## on Ru(10-11), the step Ru(cyclo-CCHCHCHCH)(a) → Ru(a) + cyclo-CCHCHCHCH(a)
r2SCAN+rVV10//rev-vdW-DF2 results
remark: this method puts whole depositions too far uphill
ΔE of reaction with adsorbates at infinite separation: -0.01 eV

## step with initial state cyclo[CCCH(O)CHCHCH]* and final state CHCHCHCCCHO* on Ir (211)
optB88-vdW//rev-vdW-DF2 results
remark: not checked against measurements
ΔE of reaction with adsorbates at infinite separation: -0.36 eV

## BH2OC(CH3)(CHC(CH3)(O))* → BHOC(CH3)(CHC(CH3)(O))* + H* on Mo(110)
optB88-vdW//rev-vdW-DF2 results
remark: not checked against measurements
ΔE of reaction with adsorbates at infinite separation: -0.15 eV

## the reaction W(N(CH3)2)* → W* + N(CH3)2* on W(110)
RPBE//rev-vdW-DF2 results
remark: this method puts whole depositions too far uphill
ΔE of reaction with adsorbates at infinite separation: -0.06 eV

## α-cristobalite SiO2(101) with 4.9 F atoms per nm², etch step (*O)SiF3 + *Si-F → *O-*Si + SiF4(g) (SiF4 leaving, with a neighbour's F; once the site has reacted with 2 HF), 1.63 nm² slab cell
ωB97M-V//r2SCAN+rVV10 results
remark: r2SCAN+rVV10 missed its lab check on desorption
ΔE_rxn including desorption of the products: 2.94 eV
product desorption energy: 0.32 eV

## BHOC(CF3)(CHC(CF3)(O))* → BOC(CF3)(CHC(CF3)(O))* + H* on Rh(211)
r2SCAN+rVV10//rev-vdW-DF2 results
remark: not checked against measurements; the slab's lower magnetic state isn't used
ΔE of reaction with adsorbates at infinite separation: -0.96 eV

## elementary step Al(C2H5)2Cl* → Al(C2H5)2* + Cl* at the Al/Ni-terminated (110) surface of NiAl
optB88-vdW//rev-vdW-DF2 results
remark: this method puts whole depositions too far uphill
ΔE of reaction with adsorbates at infinite separation: 0.26 eV

## the reaction SiH4* + Br* → SiH3* + HBr* on Si-terminated C54-TiSi2(111)
rev-vdW-DF2 results
remark: not checked against measurements; a pose with a barely broken bond is lower
ΔE of reaction with adsorbates at infinite separation: 0.72 eV

## the reaction MoCl4* → MoCl3* + Cl* on Mo/N-terminated β-Mo2N(001)
RPBE//rev-vdW-DF2 results
remark: this method puts whole depositions too far uphill
ΔE of reaction with adsorbates at infinite separation: 0.21 eV

## amorphous HfO2 with 6.7 OH per nm², reaction MoCl5 → MoCl4* + Cl* at a full inhibitor layer of butanethiol (bound by BuSH + OH* → C4H9S* + H2O; 3.3 per nm²), 1.19 nm² cell
optB88-vdW//r2SCAN+rVV10 results
remark: not checked against measurements; one patch of a glass that a learned potential made; other bonds change too
ΔEr for forming the adsorbed products from the non-interacting reactants: -0.81 eV

## elementary step CH3I* → CH3* + I* at the Al/Sc-terminated (111) surface of Al3Sc
r2SCAN+rVV10//rev-vdW-DF2 results
remark: not checked against measurements
ΔE of reaction with adsorbates at infinite separation: -1.68 eV

## elementary step Ti(NH2)Cl4* → Ti(NH2)Cl3* + Cl* at the N/Ti-terminated (100) surface of TiN
r2SCAN+rVV10//rev-vdW-DF2 results
remark: this method puts whole depositions too far uphill
ΔE of reaction with adsorbates at infinite separation: -0.79 eV